First-principles data

PBE run on BaLaInO4 in I4mm, tetragonal finished: hole mass (harmonic mean over directions) = 0.953 m_e
PET-MAD-S 1.6 (machine-learned potential) run on Cd5ZnP2BiAs in Amm2 finished: volume = 25.6 Å³/atom
PBE run on ordered Sn0.4Si0.6 in R3m, rhombohedral finished: density of states within about 0.2 eV of the Fermi level = 0.134 states/eV per atom
PBE+U run on SrCa2V2O7 in Cmcm, orthorhombic finished: largest spin moment on one atom = 0.970 μB
PBEsol run on TiNbO4 in Pca2_1, orthorhombic, biaxial ε_∥ = -1.2%, (100) plane (remark: doubtful) finished: density of states within about 0.4 eV of the Fermi level = 0.523 states/eV per atom, spin polarisation near the Fermi level = 33.90 %
PBEsol run on ordered Si0.5Ge0.2Sn0.3 in R3m, rhombohedral, biaxial ε_∥ = -1.5%, (0001) plane finished: volume = 23.9 Å³/atom
PBE run on CaTiO3 in R-3 finished: computed band gap = 3.64 eV [experimental value: CaTiO3 (Pnma): band gap 3.5 eV (powder)]
r2SCAN run on LaYAl2O6 in R32, rhombohedral, +3.6% uniaxial deformation along [11-20], cell otherwise fixed (remark: doubtful: the cells may differ in a second way, such as a distortion that only some of them made, so their differences needn't come from the stated change) finished: hole mass (harmonic mean over directions) = 1.082 m_e, energy relative to the unstrained cell = 14.33 meV/atom
MACE-MPA-0 (machine-learned potential) run on Cs2InScH6 in Fm-3m, cubic finished: bulk modulus = 26 GPa
r2SCAN run on FePt2Pd in P4/mmm (remark: not the ground state; without LO-TO splitting) finished: highest zone-center phonon = 215 cm-1
LDA run on TiMoS2Se2 in P3m1, trigonal, under uniaxial strain of +1.5% in the [11-20] direction (remark: doubtful: the average over energy may be far from the value at the Fermi level itself, and can even change the other way) finished: density of states within about 0.4 eV of the Fermi level = 0.297 states/eV per atom
PBE+U run on Zn2VAsO7 in C2/m, C2/m order with 100% unlike pairs finished: electron effective mass = 2.81 m_e